{"compound": "monoclinic Li4AlSbO6", "space_group": "#5", "method": "PBEsol with ACBN0's U's", "average ACBN0 Hubbard U on the p orbitals of the most electronegative anion [eV]": 9.2}